According to the study of a defect (r²SCAN+rVV10, against HSE06's band edges), an interstitial sodium atom (Na_i) in tellurium disulfide (TeS2) in R-3m has an energy of formation of the defect with the Fermi energy at the gap centre, in the growth limit that favours it of -0.41 eV and a formation energy of the interstitial with the Fermi level at midgap, referenced to the pure element of -2.87 eV.
At the the study of a defect (r²SCAN, against HSE06's band edges) level, an interstitial potassium atom (K_i) in Cd2OSe in I-42d shows an energy of formation of the defect with the Fermi energy at the gap centre, in the growth limit that favours it of 1.08 eV and a formation energy of the interstitial with the Fermi level at midgap, referenced to the pure element of -0.45 eV.
At the the study of a defect (r²SCAN, against HSE06's band edges, with one trapped carrier's self-interaction removed) level, fluorine replacing oxygen (F_O) in zirconia (ZrO2) in Pca21 shows an energy of formation of the defect with the Fermi energy at the gap centre, in the growth limit that favours it of -1.55 eV.
According to the study of a defect (r²SCAN+rVV10, against HSE06's band edges), tin replacing vanadium (Sn_V) in vanadium pentoxide (V2O5) in C2/m has an energy of formation of the defect with the Fermi energy at the gap centre, in the growth limit that favours it of 2.45 eV.
At the the study of a defect (r²SCAN, against HSE06's band edges) level, bismuth replacing zirconium (Bi_Zr) in PZT 80/20 (Pb5Zr4TiO15) in Cm shows an energy of formation of the defect with the Fermi energy at the gap centre, in the growth limit that favours it of 0.97 eV.
At the the study of a defect (r²SCAN+rVV10, against HSE06's band edges) level, silicon replacing arsenic (Si_As) in AsS6Sb3 in Pmc21 shows an energy of formation of the defect with the Fermi energy at the gap centre, in the growth limit that favours it of 0.63 eV.
At the the study of a defect (r²SCAN, against HSE06's band edges) level, copper replacing zinc (Cu_Zn) in Ag2In2S5Zn in Cm shows an energy of formation of the defect with the Fermi energy at the gap centre, in the growth limit that favours it of 0.04 eV.
According to the study of a defect (r²SCAN, against HSE06's band edges, with one trapped carrier's self-interaction removed), lithium replacing magnesium (Li_Mg) in Mg6NiO8 in Fm-3m has an energy of formation of the defect with the Fermi energy at the gap centre, in the growth limit that favours it of 1.36 eV.
According to the study of a defect (r²SCAN+rVV10, against HSE06's band edges), Bi on S's site in Ba3SiS5 in Pnma has an energy of formation of the defect with the Fermi energy at the gap centre, in the growth limit that favours it of 1.76 eV.
According to the study of a defect (r²SCAN, against HSE06's band edges), an interstitial fluorine atom (F_i) in germanium monoxide (GeO) in P212121 has an energy of formation of the defect with the Fermi energy at the gap centre, in the growth limit that favours it of 0.93 eV and a formation energy of the interstitial with the Fermi level at midgap, referenced to the pure element of -2.35 eV.
At the the study of a defect (r²SCAN, against HSE06's band edges) level, an interstitial silicon atom (Si_i) in olivine-type calcium orthogermanate shows an energy of formation of the defect with the Fermi energy at the gap centre, in the growth limit that favours it of 2.53 eV and a formation energy of the interstitial with the Fermi level at midgap, referenced to the pure element of -1.13 eV.
At the the study of a defect (r²SCAN, against HSE06's band edges) level, In on Sn's site in BeSnAsP in Cc shows an energy of formation of the defect with the Fermi energy at the gap centre, in the growth limit that favours it of 0.16 eV.
According to the study of a defect (r²SCAN+rVV10, against HSE06's band edges, with one trapped carrier's self-interaction removed), sulfur replacing chlorine (S_Cl) in magnesium nitride chloride (Mg2NCl) in R-3m has an energy of formation of the defect with the Fermi energy at the gap centre, in the growth limit that favours it of 0.32 eV.
At the the study of a defect (r²SCAN, against HSE06's band edges, with one trapped carrier's self-interaction removed) level, lithium replacing indium (Li_In) in stannite-type CuInS4Zn2 shows an energy of formation of the defect with the Fermi energy at the gap centre, in the growth limit that favours it of 1.06 eV.
At the the study of a defect (r²SCAN, against HSE06's band edges) level, indium replacing tin (In_Sn) in Al4O7Sn in Pmn21 shows an energy of formation of the defect with the Fermi energy at the gap centre, in the growth limit that favours it of 1.14 eV.
At the the study of a defect (r²SCAN, against HSE06's band edges, with one trapped carrier's self-interaction removed) level, calcium replacing gallium (Ca_Ga) in gallium nitride (GaN) shows an energy of formation of the defect with the Fermi energy at the gap centre, in the growth limit that favours it of 2.35 eV.
At the the study of a defect (r²SCAN, against HSE06's band edges) level, interstitial Ga in Ag2MgGeO4 in I-4 shows an energy of formation of the defect with the Fermi energy at the gap centre, in the growth limit that favours it of 4.32 eV and a formation energy of the interstitial with the Fermi level at midgap, referenced to the pure element of -0.64 eV.
At the the study of a defect (r²SCAN+rVV10, against HSE06's band edges) level, manganese replacing titanium (Mn_Ti) in titanium nitride fluoride (TiNF) in Pmmn shows an energy of formation of the defect with the Fermi energy at the gap centre, in the growth limit that favours it of 1.38 eV.
At the the study of a defect (r²SCAN+rVV10, against HSE06's band edges) level, arsenic replacing selenium (As_Se) in cinnabar-type mercury selenide shows an energy of formation of the defect with the Fermi energy at the gap centre, in the growth limit that favours it of 0.58 eV.
According to the study of a defect (r²SCAN, against HSE06's band edges), sodium replacing strontium (Na_Sr) in Ruddlesden-Popper strontium orthotitanate in I4/mmm has an energy of formation of the defect with the Fermi energy at the gap centre, in the growth limit that favours it of 0.51 eV and an E_form (lowest-energy defect site, midgap EF, growth conditions favouring the defect) of 0.51 eV.
At the the study of a defect (r²SCAN, against HSE06's band edges) level, rhodium replacing gallium (Rh_Ga) in β-gallium oxide shows an energy of formation of the defect with the Fermi energy at the gap centre, in the growth limit that favours it of 0.16 eV.
According to the study of a defect (r²SCAN, against HSE06's band edges), zinc replacing indium (Zn_In) in Al3As4In in P-43m has an energy of formation of the defect with the Fermi energy at the gap centre, in the growth limit that favours it of -0.15 eV.
According to the study of a defect (r²SCAN, against HSE06's band edges, with one trapped carrier's self-interaction removed), an interstitial zinc atom (Zn_i) in layered perovskite lanthanum dititanate in P21 has an energy of formation of the defect with the Fermi energy at the gap centre, in the growth limit that favours it of -0.87 eV and a formation energy of the interstitial with the Fermi level at midgap, referenced to the pure element of -0.87 eV.
At the the study of a defect (r²SCAN, against HSE06's band edges) level, bismuth replacing sulfur (Bi_S) in AgGaS5Zn3 in P1 shows an energy of formation of the defect with the Fermi energy at the gap centre, in the growth limit that favours it of 2.69 eV.
At the the study of a defect (r²SCAN, against HSE06's band edges) level, interstitial Co in SiB3 in Imma shows an energy of formation of the defect with the Fermi energy at the gap centre, in the growth limit that favours it of 1.79 eV and a formation energy of the interstitial with the Fermi level at midgap, referenced to the pure element of 0.93 eV.
At the the study of a defect (r²SCAN, against HSE06's band edges) level, an interstitial magnesium atom (Mg_i) in Cu10Hg3S20Sn5Zn2 in C2 shows an energy of formation of the defect with the Fermi energy at the gap centre, in the growth limit that favours it of 2.29 eV and a formation energy of the interstitial with the Fermi level at midgap, referenced to the pure element of -0.80 eV.
At the the study of a defect (r²SCAN, against HSE06's band edges) level, vanadium replacing tin in As4Be2SiSn in I-4 shows an energy of formation of the defect with the Fermi energy at the gap centre, in the growth limit that favours it of 1.10 eV and an E_form (lowest-energy defect site, midgap EF, growth conditions favouring the defect) of 1.10 eV.
At the the study of a defect (r²SCAN, against HSE06's band edges) level, silver replacing calcium (Ag_Ca) in Ca2Ga2O5 in Ima2 shows an energy of formation of the defect with the Fermi energy at the gap centre, in the growth limit that favours it of 1.14 eV and an E_form (lowest-energy defect site, midgap EF, growth conditions favouring the defect) of 1.14 eV.
According to the study of a defect (r²SCAN, against HSE06's band edges, with one trapped carrier's self-interaction removed), F on O's site in As2O5 in P212121 has an energy of formation of the defect with the Fermi energy at the gap centre, in the growth limit that favours it of -0.17 eV.
At the the study of a defect (r²SCAN, against HSE06's band edges, with one trapped carrier's self-interaction removed) level, zinc replacing indium (Zn_In) in calcite-type indium borate shows an energy of formation of the defect with the Fermi energy at the gap centre, in the growth limit that favours it of 0.86 eV.
According to the study of a defect (r²SCAN, against HSE06's band edges), zinc replacing silicon (Zn_Si) in zinc-blende GeSi in F-43m has an energy of formation of the defect with the Fermi energy at the gap centre, in the growth limit that favours it of 1.18 eV.
At the the study of a defect (r²SCAN+rVV10, against HSE06's band edges) level, Na on Hg's site in Hg2BeTe3 in Cmc21 shows an energy of formation of the defect with the Fermi energy at the gap centre, in the growth limit that favours it of 0.32 eV.